Calculated properties

- the gas-phase reaction Sn(OEt)4 + H2S → Sn(OEt)3(SH) + EtOH: transition-state theory on r2SCAN-D4//PBE0-D3(BJ) (remark: not checked against measurements; the barrier from the reactants' complex may be much higher) log10 of the pseudo-first-order rate coefficient (s⁻¹) at 200 °C under 100 Pa of the co-reactant 3.1, log10 of the pseudo-first-order rate coefficient (s⁻¹) at 300 °C under 100 Pa of the co-reactant 2.9, log10 of the pseudo-first-order rate coefficient (s⁻¹) at 400 °C under 100 Pa of the co-reactant 2.8
- gas-phase reaction PH2(tBu) + NH3 → PH2(NH2) + isobutane: transition-state theory on PBE0-D3(BJ) (remark: not checked against measurements; the barrier from the reactants' complex may be much higher) log10 of the pseudo-first-order rate coefficient (s⁻¹) at 200 °C under 100 Pa of the co-reactant -27.2, log10 of the pseudo-first-order rate coefficient (s⁻¹) at 300 °C under 100 Pa of the co-reactant -22.0, log10 of the pseudo-first-order rate coefficient (s⁻¹) at 400 °C under 100 Pa of the co-reactant -18.3
- the gas-phase reaction TiCp(NMe2)3 + NH3 → Ti(NH2)(NMe2)3 + CpH: transition-state theory on ωB97M-V//PBE0-D3(BJ) (remark: not checked against measurements; the barrier from the reactants' complex may be much higher) log10 of the pseudo-first-order rate coefficient (s⁻¹) at 200 °C under 100 Pa of the co-reactant -11.1, log10 of the pseudo-first-order rate coefficient (s⁻¹) at 300 °C under 100 Pa of the co-reactant -8.7, log10 of the pseudo-first-order rate coefficient (s⁻¹) at 400 °C under 100 Pa of the co-reactant -7.0
- gas-phase reaction VCl4 + H2O → VCl3(OH) + HCl: transition-state theory on ωB97M-V//PBE0-D3(BJ) (remark: not checked against measurements; the barrier from the reactants' complex may be much higher) log10 of the pseudo-first-order rate coefficient (s⁻¹) at 200 °C under 100 Pa of the co-reactant -1.5, log10 of the pseudo-first-order rate coefficient (s⁻¹) at 300 °C under 100 Pa of the co-reactant -0.7, log10 of the pseudo-first-order rate coefficient (s⁻¹) at 400 °C under 100 Pa of the co-reactant -0.1
- gas-phase reaction SiMe3(NEt2) + NH3 → SiMe3(NH2) + HNEt2: transition-state theory on ωB97M(2)//PBE0-D3(BJ) (remark: not checked against measurements; the barrier from the reactants' complex may be much higher) log10 of the pseudo-first-order rate coefficient (s⁻¹) at 200 °C under 100 Pa of the co-reactant -14.4, log10 of the pseudo-first-order rate coefficient (s⁻¹) at 300 °C under 100 Pa of the co-reactant -11.5, log10 of the pseudo-first-order rate coefficient (s⁻¹) at 400 °C under 100 Pa of the co-reactant -9.5
- the gas-phase reaction Sn(tBu)(NMe2)3 + H2O → Sn(tBu)(NMe2)2(OH) + HNMe2: transition-state theory on CCSD(T)//PBE0-D3(BJ) (remark: not checked against measurements; the reactants first form a complex; the barrier from the reactants' complex may be much higher) log10 of the pseudo-first-order rate coefficient (s⁻¹) at 200 °C under 100 Pa of the co-reactant 1.6, log10 of the pseudo-first-order rate coefficient (s⁻¹) at 300 °C under 100 Pa of the co-reactant 1.7, log10 of the pseudo-first-order rate coefficient (s⁻¹) at 400 °C under 100 Pa of the co-reactant 1.8
- gas-phase reaction Al(NEtMe)3 + H2O → Al(NEtMe)2(OH) + HNEtMe: transition-state theory on r2SCAN-D4//PBE0-D3(BJ) (remark: not checked against measurements; the saddle lies below the separated products; the reactants first form a complex; the barrier from the reactants' complex may be much higher) log10 of the pseudo-first-order rate coefficient (s⁻¹) at 400 °C under 100 Pa of the co-reactant 6.3
- gas-phase reaction PdCp(allyl) + HF → Pd(allyl)F + CpH: transition-state theory on ωB97M(2)//PBE0-D3(BJ) (remark: not checked against measurements; the saddle lies below the separated products; the barrier from the reactants' complex may be much higher) log10 of the pseudo-first-order rate coefficient (s⁻¹) at 200 °C under 100 Pa of the co-reactant -4.4, log10 of the pseudo-first-order rate coefficient (s⁻¹) at 300 °C under 100 Pa of the co-reactant -2.3, log10 of the pseudo-first-order rate coefficient (s⁻¹) at 400 °C under 100 Pa of the co-reactant -1.5
- gas-phase reaction Ga(NMe2)3 + HF → GaF(NMe2)2 + HNMe2: transition-state theory on ωB97M(2)//PBE0-D3(BJ) (remark: not checked against measurements; the reactants first form a complex; the barrier from the reactants' complex may be much higher) log10 of the pseudo-first-order rate coefficient (s⁻¹) at 300 °C under 100 Pa of the co-reactant 6.6, log10 of the pseudo-first-order rate coefficient (s⁻¹) at 400 °C under 100 Pa of the co-reactant 6.0
- the gas-phase reaction Sc(OMe)3 + H2O → Sc(OH)(OMe)2 + MeOH: transition-state theory on PBE0-D3(BJ) (remark: not checked against measurements; the saddle lies below the separated products; the reactants first form a complex; the barrier from the reactants' complex may be much higher; at the collision or kT/h limit) log10 of the pseudo-first-order rate coefficient (s⁻¹) at 400 °C under 100 Pa of the co-reactant 6.9
- gas-phase reaction Si(NEtMe)4 + HF → SiF(NEtMe)3 + HNEtMe: transition-state theory on ωB97M(2)//PBE0-D3(BJ) (remark: not checked against measurements; the barrier from the reactants' complex may be much higher) log10 of the pseudo-first-order rate coefficient (s⁻¹) at 200 °C under 100 Pa of the co-reactant -2.2, log10 of the pseudo-first-order rate coefficient (s⁻¹) at 300 °C under 100 Pa of the co-reactant -1.5, log10 of the pseudo-first-order rate coefficient (s⁻¹) at 400 °C under 100 Pa of the co-reactant -1.0
- gas-phase reaction Ru(dmpd)2 + NH3 → Ru(dmpd)(NH2) + Hdmpd, dmpd: 2,4-dimethylpentadienyl: transition-state theory on ωB97M-V//PBE0-D3(BJ) (remark: not checked against measurements; the saddle lies below the separated products; the barrier from the reactants' complex may be much higher) log10 of the pseudo-first-order rate coefficient (s⁻¹) at 200 °C under 100 Pa of the co-reactant -7.9, log10 of the pseudo-first-order rate coefficient (s⁻¹) at 300 °C under 100 Pa of the co-reactant -6.1, log10 of the pseudo-first-order rate coefficient (s⁻¹) at 400 °C under 100 Pa of the co-reactant -4.9